SrAg2GaS4 (I-42m) by r²SCAN → minimum gallium–sulfur bond distance d_min 2.28 Å, minimum silver–sulfur bond distance d_min 2.53 Å, minimum strontium–sulfur bond distance d_min 3.09 Å
monoclinic MnPd4In (C2/m) by r²SCAN → minimum manganese–palladium bond distance d_min 2.73 Å, minimum palladium–indium bond distance d_min 2.77 Å
triclinic CaFeV(P2O7)2 (P1) by r²SCAN+U → minimum phosphorus–oxygen bond distance d_min 1.49 Å, minimum iron–oxygen bond distance d_min 1.93 Å, minimum vanadium–oxygen bond distance d_min 1.96 Å, minimum calcium–oxygen bond distance d_min 2.23 Å
monoclinic Rb2Pr2USe6 (C2/m) by r²SCAN+rVV10 → minimum uranium–selenium bond distance d_min 2.85 Å, minimum praseodymium–selenium bond distance d_min 2.98 Å, minimum rubidium–selenium bond distance d_min 3.44 Å
triclinic CaAg2F6 (P-1) by r²SCAN+rVV10 → minimum silver–fluorine bond distance d_min 2.08 Å, minimum calcium–fluorine bond distance d_min 2.31 Å
monoclinic Cs2HgUCl6 (P21/m) by r²SCAN+rVV10 → minimum uranium–chlorine bond distance d_min 2.61 Å, minimum mercury–chlorine bond distance d_min 3.36 Å, minimum cesium–chlorine bond distance d_min 3.44 Å
triclinic CuC10O2N2H8S2 (P-1) by r²SCAN+rVV10 → minimum hydrogen–carbon bond distance d_min 1.08 Å, minimum nitrogen–oxygen bond distance d_min 1.33 Å, minimum nitrogen–carbon bond distance d_min 1.35 Å, minimum carbon–sulfur bond distance d_min 1.71 Å, minimum copper–oxygen bond distance d_min 1.94 Å
rhombohedral Zr6CON2 (R3) by r²SCAN → minimum zirconium–carbon bond distance d_min 2.27 Å, minimum zirconium–nitrogen bond distance d_min 2.27 Å, minimum zirconium–oxygen bond distance d_min 2.31 Å
monoclinic Ca3ScHf2As6 (C2/m) by r²SCAN → minimum hafnium–arsenic bond distance d_min 2.73 Å, minimum scandium–arsenic bond distance d_min 2.76 Å, minimum calcium–arsenic bond distance d_min 2.94 Å
Y2Pd3Si5 (Ibam) by r²SCAN → minimum palladium–silicon bond distance d_min 2.37 Å, minimum yttrium–silicon bond distance d_min 3.02 Å
Pb2ZnCl6 (C2/c) by r²SCAN+rVV10 → minimum zinc–chlorine bond distance d_min 2.24 Å, minimum lead–chlorine bond distance d_min 2.83 Å
monoclinic Pd2AuF8 (C2/m) by r²SCAN → minimum palladium–fluorine bond distance d_min 1.89 Å, minimum gold–fluorine bond distance d_min 2.10 Å
orthorhombic V6PtGa (Amm2) by r²SCAN → shortest V–V distance 2.51 Å, minimum vanadium–gallium bond distance d_min 2.56 Å, minimum vanadium–platinum bond distance d_min 2.60 Å
cubic CrF3 (Pm-3m) by r²SCAN+U → minimum chromium–fluorine bond distance d_min 1.91 Å
monoclinic Li2Ca3NpO6 (C2/m) by r²SCAN → minimum neptunium–oxygen bond distance d_min 2.24 Å, minimum calcium–oxygen bond distance d_min 2.33 Å, minimum lithium–oxygen bond distance d_min 2.34 Å
tetragonal YZrIn2 (P4/mmm) by r²SCAN → minimum zirconium–indium bond distance d_min 3.14 Å, shortest Y–Y distance 3.27 Å